Computed values

[r²SCAN molecular dynamics] adsorbate-free Si0.5Ge0.5(100) with p(2×2) dimer buckling, one impact of a neutral 50 eV Ar atom, incident at 75° from the normal, on a line that passes 1.37 Å from Ge 1.4 Å below the top and 1.78 Å from Si 0.9 Å below the top, slab at 0 K (remark: the error in the total energy is over a tenth of the energy lost; one trajectory, not a mean): kinetic energy of the atoms that stay (at the run's end, after 264 fs) = 1.22 eV, gain in potential energy (at the run's end, after 264 fs) = 1.35 eV, energy carried off by the damping that stands for the surrounding solid (at the run's end, after 264 fs) = 0.71 eV
[RPBE//r²SCAN+rVV10] α-Al2O3(0001) after chlorination, with 5.1 terminal Cl/nm² and 5.1 bridging OH/nm², reaction O-H* + ZrCl4 → O-ZrCl3* + HCl (first ligand exchange), 1.37 nm² cell (remark: r2SCAN+rVV10 missed its lab check on barriers; includes a rearrangement after desorption): overall barrier (largest rise from any state to a later one, desorption included) = 3.91 eV
[LAK on r²SCAN geometries] a-GaZnO (Ga:Zn = 5:1), O atom (bonded to 2 Ga and 1 Zn; to 2 Ga and 2 Zn without the defect; 1.98 Å from the defect) at an O vacancy holding one H (charge +1; as H on metal; the missing O was bonded to 3 Ga; nearest metals Ga at 1.9 Å, Ga at 2.0 Å, Ga at 2.1 Å, Ga at 3.0 Å and Ga at 3.5 Å) (remark: such values missed their lab check; a learned potential made the glass): quadrupole coupling C_Q of ¹⁷O = 5.31 MHz
[r²SCAN+rVV10] Mg3CdTe4 (P-43m), Si on Cd's site, an ordered alloy: Bader charge of the Si atom (defect charge +2) = 0.85 e, Bader charge of the Si atom (defect charge +1) = 0.60 e, Bader charge of the Si atom (defect charge 0) = 0.50 e, Bader charge of the Si atom (defect charge -1) = 0.06 e
[DFT-r2SCAN] B2Ta (No. 191), migration of the rhodium interstitial (remark: not checked against measurements; the ideal crystal is unstable in this method): migration barrier (within the (001) plane) = 4.23 eV, upper bound on the migration barrier (in all three dimensions) = 4.35 eV, solution energy at the highest saddle (against bulk Rh) = 9.81 eV, energy of the true interstitial above the lowest form, where it takes a host atom's site = 4.07 eV, migration barrier as a true interstitial, never resting on a host atom's site = 0.18 eV
[PBEsol on HSE06 geometries] 2H-AlN, gallium–carbon complex (Ga_Al–C_N), charge 0, spin 1/2, about C1 symmetry, nucleus: Al with 3 N at 1.87 to 1.92 Å and 1 C at 1.95 Å, 1.95 Å from the atom with the most spin: quadrupole coupling eQVzz/h of ²⁷Al = 4.37 MHz, net spin on the atom (in its Voronoi cell) = 0.025 electrons
[DFT-r2SCAN] a-InGaO (In:Ga = 2:1), O atom (bonded to 2 In and 1 Ga; 3.00 Å from the defect) at an O vacancy holding two H (charge +2; as one H on metal and a hydroxyl; the missing O was bonded to 1 In and 2 Ga; nearest metals Ga at 2.0 Å, Ga at 2.1 Å, In at 2.4 Å, In at 3.0 Å and Ga at 3.7 Å) (remark: such values missed their lab check; a learned potential made the glass): quadrupole coupling C_Q of ¹⁷O = 4.31 MHz, field-gradient asymmetry η = 0.57
[DFT-HSE06] Ge4SeS3 (P-1), P on Ge's site, an ordered alloy, on the 2i site with 2 S + 1 Se neighbours at a mean 2.47 Å (remark: this method missed its lab check): highest stable charge = 1 e, lowest stable charge = -1 e
[r²SCAN ΔSCF on r²SCAN+rVV10 geometries] hexagonal La2O3(0001) hydroxylated to 10.0 OH groups/nm², C atom (in C6H16N2Zr; bonded to 2 H, N and C; one of 2 alike) of the adsorbed product of the step O-H* + O-Zr(NEtMe)3* → (O)2Zr(NEtMe)2* + HNEtMe (earlier: Zr(NEtMe)4 binds at O-H and loses NEtMe as HNEtMe), coverage 0.83 per nm² (remark: not checked against measurements; one of several forms of this termination; the surface is metastable, as it has a lower form; the product may have lower forms): initial-state part of the C 1s shift (relative to C bonded to 2 H, N and C in gaseous Zr(NEtMe)4) = -0.79 eV
[DD-PBE0 on HSE06 geometries] 4H-CSi (No. 186), defect pair of a carbon-site vacancy and silicon-site vanadium, 4H polytype, charge +1, spin 1, on the hexagonal site of C and the hexagonal site of Si, about C3v symmetry, nucleus: V with 3 C at 2.01 to 2.02 Å, part of the defect and with the most spin (remark: not checked against measurements): quadrupole coupling eQVzz/h of ⁵¹V = -2.52 MHz
[r²SCAN on r²SCAN+rVV10 geometries] bare monoclinic-phase ZrO2 (-111) substrate, surface O atom (bonded to 2 Zr, and to Ge of the adsorbate; 0.1 Å above the adsorbate-free surface's top heavy atom) beside reacted GeCl4 (split into Cl3Ge (on O and Zr) and Cl (on Zr)), coverage 0.75 per nm² (remark: other products may be lower): Bader charge of O (ground state) = -1.28 e, Bader charge of O (with the core hole, counting its charge) = -0.78 e
[PBE0-D3(BJ)//ωB97X-D3(BJ)] gas-phase protonolysis Sc(N(CH3)2)3 + HCOOH → Sc(N(CH3)2)2(HCOO) + HN(CH3)2 (remark: the same calculation in ωB97M-V missed its lab check on transition metals' reaction enthalpies): reaction enthalpy at 298 K = -156.7 kJ/mol
[HSE06 on r²SCAN+rVV10 geometries] wurtzite ZnO with Be on 8.33% of the cation sites, (0001) film at +3% biaxial strain, one quasi-random Zn44Be4O48 cell, uniform polarization reversal through the layered hexagonal structure: computed band gap (at the transition state) = 3.03 eV
[RPBE] in-plane Au diffusion at the Cu(111)/TiN(111) coincidence interface (Ti-terminated TiN), matched at 4:3 surface cells, rotated by 30°, TiN strained by -2.4% and -2.4% (remark: the same calculation in r2SCAN missed its lab check; an idealized interface): segregation energy from its most stable site in bulk Cu (negative if bound) = -0.26 eV
[harmonic transition-state theory on RPBE//rev-vdW-DF2] surface reaction SiClF_ads → SiF_ads + Cl_ads on tetragonal MoSi2(110) terminated by both Mo and Si atoms: log10 of the forward rate constant in s⁻¹ (200 °C) = 11.0, log10 of the forward rate constant in s⁻¹ (300 °C) = 11.3, log10 of the forward rate constant in s⁻¹ (400 °C) = 11.6, log10 of the backward rate constant in s⁻¹ (300 °C, per site at unit coverages) = 8.8
[r²SCAN+rVV10] SrO-terminated (001) surface of tetragonal SrTiO3, bare before adsorbing 2.5 HF per nm², 1.21 nm² cell (remark: from a provisional projection): mean ICOHP of the intact back bonds to Sr, Ti before the modification (surface O bonded to 1 H of the added atoms) = -2.01 eV, mean ICOHP of the intact back bonds to Sr, Ti after the modification (surface O bonded to 1 H of the added atoms) = -1.24 eV
[DFT-r2SCAN] amorphous In-Ga-Zn-O (In:Ga:Zn = 3:1:1), O atom (bonded to 4 In; 3.17 Å from the defect) at an O vacancy (charge +2; the missing O was bonded to 2 In and 1 Ga; nearest metals Ga at 2.1 Å, In at 2.2 Å, In at 2.3 Å, In at 3.1 Å and Zn at 3.4 Å) (remark: not checked against measurements; a learned potential made the glass; without the cell's charged background, about 0.2 eV higher per unit of positive charge; with the core hole its sign may differ): initial-state O 1s binding-energy shift (relative to its element's mean in the defect-free film) = 0.08 eV, initial-state O 1s binding-energy shift (relative to the same atom without the defect) = -0.04 eV
[LAK on r²SCAN geometries] Si-doped AlAs (F-43m, 6.25% of As sites substituted, 1.4×10²¹ cm⁻³), periodic array of neutral dopants, at the undoped r2SCAN lattice, no spin-orbit coupling (remark: not checked against measurements): shift of the valence band edge on doping (aligned at the host's cores) = 0.254 eV, spectral weight kept by the valence band edge = 85 %, share of the valence band edge on Si = 13 %, shift of the conduction band edge on doping (aligned at the host's cores) = 0.074 eV, spectral weight kept by the conduction band edge = 99 %, share of the conduction band edge on Si = 2.0 %
[PBEsol + harmonic transition-state theory on rescaled r²SCAN geometries and vibrations] single H atom inserted into amorphous Ru70Ta30, mean over cells, no tunneling (remark: the same calculation in r2SCAN missed its lab check on diffusion barriers; for H in metallic glasses such barriers are mostly above the measured ones; a learned potential made the glass; may be off by several orders of magnitude): log10 of the diffusivity in m²/s (25 °C) = -16.9, log10 of the diffusivity in m²/s (100 °C) = -14.8, log10 of the diffusivity in m²/s (400 °C) = -11.2
[DFT-PBEsol] a-InGaZnO4 with 6.9 surface OH sites per nm², band of the bend of OH bonded to two Zn (the lower in wavenumber of 2 such; one mode per cell) at the reacting site before the step O-H* + Si(OEt)4 → O-Si(OEt)3* + EtOH, 1.2 nm² cell (remark: not checked against measurements; one small patch, and a learned potential made the glass; less sure, as it couples to atoms that were held): infrared intensity (per cell, field normal to the surface) = 18 km/mol
[DFT-r2SCAN] RhAl (Pm-3m), Re on Al's site (remark: not checked against measurements): solution energy (against bulk Re and bulk Al) = 4.30 eV
[HISS] nitrogen vacancy near the Si2N2O/Si(001) interface, 0.2 Å into the Si from interface 1 (remark: one site in one model; the same calculation in HSE06 missed its lab check): transition level above valence band of Si (0/-1) = 1.08 eV
[r²SCAN+rVV10] SiF4/α-cristobalite SiO2(101) with 4.9 F nm⁻², coverage 0.61 per nm², intact: deformation energy of the surface = 0.00 eV, deformation energy of the adsorbate = 0.00 eV, interaction energy of the deformed adsorbate and surface = -0.32 eV, nonlocal dispersion term of the adsorption energy = -0.17 eV, zero-point energy change on adsorption = 0.01 eV, highest harmonic wavenumber of the adsorbate = 1033 cm-1
[RPBE//rev-vdW-DF2] HCOOH on Mo(321) with 1.2 preadsorbed C6H6 per nm², 1.67 nm² cell (remark: the same calculation in rev-vdW-DF2 missed its lab check on clean surfaces; the clean surface's cell may differ in width): change in adsorption energy from the clean surface (positive if weaker) = -0.01 eV
[PBEsol at r²SCAN's lattice] cubic O3Sc2 (No. 206), vacancy–nitrogen complex (V_O–N_O), charge +1, C1 symmetry: bond length N-Sc (the shortest at the defect) = 2.000 Å
[LC-ωPBE-D3(BJ)/SMD//B3LYP-D4] aqueous-phase H2PO4⁻ attack cleaving the B–O linkage of a B(OH)F-OSi(OH)3 cluster representing borosilicate glass, 3 further explicit waters, etchant at 1 mol/L, associative path (remark: this method missed its lab check; the change with temperature is unreliable): log10 of the Eyring rate per bond in s⁻¹ (80 °C, 1 mol/L of etchant) = 6.0, log10 of the Eyring rate per bond in s⁻¹ (160 °C, 1 mol/L of etchant) = 7.2
[DFT-r2SCAN] OsSi (No. 221), suspended (110)-oriented film, 2.91 nm in thickness,, 14 atomic layers, 300 K, current along [001] (remark: not checked against measurements): ballistic conductance per width (Fermi level shifted by -0.2 eV) = 20.5 G₀/nm, ballistic conductance per width (Fermi level shifted by -0.1 eV) = 19.7 G₀/nm, ballistic conductance per width (Fermi level shifted by +0.1 eV) = 19.1 G₀/nm, ballistic conductance per width (Fermi level shifted by +0.2 eV) = 19.0 G₀/nm
[CCSD(T)//ωB97X-D3(BJ)] gas-phase dissociation AlMe3(PMe3) → AlMe3 + PMe3 (remark: not checked against measurements): bond dissociation energy at 0 K = 0.92 eV
[r²SCAN-D4//ωB97X-D3(BJ)] oxidative addition of SiH2Cl2 to Rh(hfac)(CO)2 in the gas phase, giving RhH(SiHCl2)(hfac)(CO)2, hfac: hexafluoroacetylacetonate (remark: the same calculation in ωB97M-V missed its lab check on activation energies): activation enthalpy at 298 K (from separated reactants, singlet path) = 38.3 kJ/mol
[TASK] interfacial In dangling bond backed by two P and one O, with F added, in HfO2 on In-terminated InP(001), 1.0 Å into the InP from interface 2, the lower cation-terminated (001) face of InP against HfO2 (remark: one site in one model; one charge is only metastable; a lower structure may be missing; the passivant also bonds to other atoms; the passivant doesn't stay bonded at the defect; the defect moves or rebonds away from this site; its depth differs with its charge; the same calculation in HSE06 missed its lab check): transition level above valence band of InP (+2/+1) = 2.05 eV
[DFT-r2SCAN] MoN (Pnma), Os migration by the vacancy mechanism, on Mo's site, paired with a vacancy of Mo, axes b < c < a: Bader charge of Os (at the transition state) = 1.14 e, magnetic moment of Os (at the transition state) = 0.03 μB, relaxation volume (at the transition state) = -1.9 Å³, shortest Os-N distance (at the transition state) = 2.10 Å, shortest Os-Mo distance (at the transition state) = 2.67 Å
[RPBE//rev-vdW-DF2] reaction chd* → cyclo[CH2CHCHCHCHCH]* + H* on Rh(111) precovered with 1.9 (EtCp) per nm², 1.57 nm² cell, chd: 1,3-cyclohexadiene: activation barrier from the adsorbed reactant = 0.62 eV